Simulation summary

compound; case; functional; remark; result
β-Si3N4(0001) with 6.0 NH2 and 6.0 NH per nm²; etch step (*N)2(*NH)SiH + HCl(g) → (*N)2(*NH)SiCl + H2(g) (HCl replacing H), 1.50 nm² cell; RPBE//r2SCAN+rVV10; "not checked against measurements; a proton is already shared or passed in the adsorbed state"; binding energy of the reactant to the surface (negative if bound) -0.53 eV
OH-terminated α-cristobalite SiO₂(101), 4.9 single SiOH/nm²; "reaction O-Cu(hfac)* + H2O → O-Cu(OH)* + Hhfac (co-reactant's ligand exchange; following O-H* + Cu(hfac)2 → O-Cu(hfac)* + Hhfac; the grafted Cu is bonded to one O of the surface), 1.63 nm² cell"; rev-vdW-DF2//r2SCAN+rVV10; not checked against measurements; "binding energy before reaction (negative if bound) -0.81 eV; reaction energy from separated reactants to separated products 0.82 eV; reaction energy from separated reactants to adsorbed products, before desorption 0.44 eV; desorption energy E_des (gaseous product) 0.39 eV"
H-terminated Si(100)-(2×1) (one H per dimer atom); "etch step (*Si)2(*SiH)SnH + H2O2(g) → (*Si)(*SiH)SnH(OH) + *Si(OH) (H2O2 breaking the Sn-Si back bond; Sn in place of the reacting Si atom), 1.18 nm² cell"; RPBE//r2SCAN+rVV10; not checked against measurements; "binding energy of the reactant to the surface (negative if bound) 0.12 eV; E_rxn (product minus isolated reactants) -2.95 eV"